{"formula": "Cd3S2Se", "sg": "Immm, no. 71", "xc": "GGA-PBEsol", "density of states within about 0.4 eV of the Fermi energy [states/eV per atom]": 0.228}
{"formula": "TiNbSi", "sg": "P31m", "case": "W substituting for Ti, 1 in 9", "xc": "vdW-DF3-opt1", "density of states within about 0.4 eV of the Fermi energy [states/eV per atom]": 0.800}
{"formula": "CaAg3Ga2", "sg": "P6/mmm, no. 191", "xc": "r²SCAN+D4", "density of states within about 0.4 eV of the Fermi energy [states/eV per atom]": 0.369}
{"formula": "TiPt6Ga", "sg": "P4/mmm, no. 123", "xc": "AM05", "density of states within about 0.4 eV of the Fermi energy [states/eV per atom]": 0.496}